| Compound | Space group | Case | Functional | Remark | Result | observed |
|---|---|---|---|---|---|---|
| γ-MoC | P-6m2 | - | vdW-DF-cx | - | formation energy from the elements -0.2 eV atom⁻¹ | formation enthalpy -8.4 kJ/mol (simple hexagonal, 298 K) |
| tetragonal intermetallic Ir3Au | I4/mmm, tetragonal | on the lattice of Ir3Rh | DFT (LDA) | - | N(E) within ~0.2 eV of E_F 1.017 states/eV per atom | - |
| monoclinic Al2Se3S2 | Cm, monoclinic | - | r²SCAN0 | - | calculated band-gap energy 3.6 eV | - |
| tetragonal Sc2VPO8 | I-4m2, tetragonal | at 6 GPa | DFT (PBEsol) | - | electron band mass 1.49 m₀ | - |
| monoclinic C2H4As4 | Cc, monoclinic | - | PET-MAD-S 1.6+D3(BJ) (machine-learned potential) | - | mean atomic volume 16 Å^3/atom | - |
| tetragonal Hf4Pd4TlInSb2 | I-4, tetragonal | - | SCAN+rVV10 | - | calculated E_g^dir 0.536 eV | - |
| tetragonal La2PdMgSb2O2 | P-4m2, tetragonal | - | MACE-MPA-0 (machine-learned potential) | without LO-TO splitting | highest Γ-point phonon frequency 383 cm⁻¹ | - |
| Ba3YZn4 | P4/mmm | - | DFT (PBEsol) | - | crystal density 5.515 g cm⁻³; average distance from each atom to its closest neighbor 3.220 angstrom; unit cell dimension a 3.834 angstrom; unit cell dimension c 15.61 angstrom; Y-site bond length averaged over the 8 nearest neighbours 3.059 angstrom | - |
| Rb2TlAuH6 | Fm-3m | - | DFT (r2SCAN) | - | bulk modulus 26 GPa | - |
| orthorhombic intermetallic Ba2ZnSn | Imm2, orthorhombic | - | SCAN+rVV10 | doubtful: it includes the strain energy of another functional's geometry | formation energy from the elements -0.5 eV atom⁻¹ | - |
| orthorhombic intermetallic Ca2LaIr | Cmcm, orthorhombic | - | SevenNet-0 (machine-learned potential) | - | minimum optical phonon frequency ω_min at the Γ point (imaginary modes negative) 40.57 cm⁻¹ | - |
| monoclinic SnGe4C | Cm, monoclinic | - | PET-OMAD-S (machine-learned potential) | - | mean atomic volume 20 Å^3/atom | - |
| monoclinic Cu2HgSnSeS2Te | Cm, monoclinic | - | DFT (r2SCAN) | - | N(E) within ~0.2 eV of E_F 0.044 states/eV per atom; G_VRH 21.61 GPa; isotropic Young's modulus in the Voigt–Reuss–Hill (VRH) scheme 57.95 GPa; Poisson's ratio (Voigt–Reuss–Hill average) 0.341; speed of sound (longitudinal, polycrystalline) 3.820 km s⁻¹; transverse elastic wave velocity in the polycrystal 1.877 km s⁻¹ | - |
| rhombohedral Co4NiVS8 (cobalt nickel vanadium sulfide) | R3m, rhombohedral | +2% biaxial strain in the (0001) plane | DFT (r2SCAN) | - | net magnetization 0.2 μB per atom | - |
| InB3N4 | Cm | - | rSCAN | - | calculated band-gap energy 0.5 eV | - |
| rhombohedral Sb4Te2S | R-3m, rhombohedral | - | rVV10 | - | elastic modulus C44 24.73 GPa; Poisson's ratio (Voigt–Reuss–Hill average) 0.275 | - |